## O5 Ta2, (010) thin film, roughly 13 Å in thickness, outermost O sites occupied by Se
DFT (PBEsol) results
mean distance to the nearest neighbour: 2.106 Å
height between the outermost atoms: 13.68 Å
distance from a replaced site to the nearest atom of the rest of the film: 2.546 Å